First-principles data

According to DFT-PBEsol, Cd4STe3 in Cm has a calculated electronic band gap of 0.37 eV.
At the r²SCAN+SOC level, Y2PtAu in Amm2 shows a DOS within ~0.2 eV of E_F of 0.577 states/eV per atom and a mean magnitude of the group velocity on the Fermi surface of 4.329 10⁵ m/s.
According to DFT-r2SCAN, TiIrCu2 in P4/nmm has a mass density of 11.37 g/cc, a ⟨d_NN⟩ of 2.526 Å, a unit cell dimension a of 3.130 Å, a c-axis length of 10.95 Å and an average nearest-neighbor distance at the 10-coordinate Ir site of 2.653 Å.
At the SevenNet-0 (machine-learned potential) level, Hf3Zr2TiAu3Cu3 in Cmm2 shows a polycrystalline transverse sound velocity of 1.292 km/s and a θ_D^el of 167.2 K.
At the DFT-r2SCAN level, CaPdO3 in P6322 (remark: without LO-TO splitting) shows an ω_max(Γ) of 617 cm-1.
According to vdW-DF2, Cd3ZnSe2Te2 in P3m1 has a lowest q = 0 optical phonon frequency ν_opt (minus sign if imaginary) of 23.13 cm-1.
According to BEEF-vdW, In4Al3As2Sb5 in R3m has a calculated electronic band gap of 0.00 eV.
At the HSE03 level, BaSrPdAg in Amm2 shows a DOS within ~0.2 eV of E_F of 0.454 states/eV per atom and a mean magnitude of the group velocity on the Fermi surface of 5.268 10⁵ m/s.